DFT results

## Hf₂SSe₃, free-standing 2D crystal
r2SCAN results
conduction band minimum below the vacuum level: 4.97 eV

## YbCd₂Sb₂ (space group P3̄m1), neutral helium interstitial defect, 30-atom supercell
HSE06 results
remark: 4f levels left out
computed maximum bandgap in the neighbourhood of the Fermi energy: 0.725 eV
computed HOMO-LUMO gap: 0.725 eV

## Ag₂CdHg₃Al₂S₈ (space group C2)
HSE06 results
directionally averaged hole effective mass (harmonic mean): 0.421 mₑ
formation energy referenced to the Ama2 phases of AgCd₂AlS₄ and AgHg₂AlS₄: -1.648 meV/atom

## IrNi3Si4 (space group R3), Mn substituting for Ni, 1 in 12
r2SCAN results
mean density of states in a window of roughly ±0.4 eV centred on EF: 0.291 states/eV per atom

## Ba₃Pd₃Cu (space group C2/m)
LDA results
mean density of states in a window of roughly ±0.4 eV centred on EF: 0.385 states/eV per atom

## Mg₂Rh (space group I4/mcm)
HSE06 results
mean density of states in a window of roughly ±0.4 eV centred on EF: 0.267 states/eV per atom

## Sn₂NiF₆(101̄0) surface (space group P3̄), 20.3 Å slab
PBEsol results
conduction band minimum below the vacuum level: 4.53 eV

## Sb₂Te₅, neutral tellurium vacancy defect (3-fold site) in a sheet, 35-atom supercell
LDA results
ionization potential (IP): 4.79 eV

## Cd₂Zn₂Te₃S (space group Cm)
PET-MAD-S 1.6+D3(BJ) (machine-learned potential) results
polycrystalline transverse sound velocity: 1.785 km s⁻¹
elastic Debye temperature θD: 194.7 K

## BiSnO₂Br (space group Fmm2)
HSE06 results
mass density: 7.346 g/cc
average distance from each atom to its closest neighbor: 2.482 Å
lattice constant a: 5.544 Å
lattice constant b: 16.65 Å
lattice parameter c: 12.92 Å
average distance between Bi and its 4 nearest neighbours: 2.271 Å

## BeZnTe₂(112̄0) surface (space group P3m1), 4.1 Å slab
HSE12s results
remark: doubtful: it includes the strain energy of another functional's geometry
specific surface energy: 0.22 J m-2

## Sc₅GeTe₄(100) surface (space group I4/m), 9.1 Å slab
HSE06 results
remark: doubtful: it includes the strain energy of another functional's geometry
specific surface energy: 0.81 J m-2

## KNaTeBr₆(112̄0) surface (space group P312), 14.7 Å slab
HSE06 results
ionization potential (IP): 6.74 eV

## CoNiCu(110) surface (space group P4mm), 6.9 Å slab
r2SCAN results
mean density of states in a window of roughly ±0.2 eV centred on EF: 0.821 states/eV per atom
spin polarization near EF: -69.08 %
largest local magnetic moment (spin contribution): 2.087 μB

## La₈As₃Se₅ (space group R3̄m)
vdW-DF3-opt1 results
mean density of states in a window of roughly ±0.4 eV centred on EF: 0.472 states/eV per atom

## Fe₅Al₂ (space group R3̄m), neutral iron vacancy defect (site 2 of 3), 28-atom supercell
PBEsol+DMFT results
largest persistent d-electron local moment in the paramagnet: 2.336 μB
largest instantaneous d-shell magnetic moment: 2.627 μB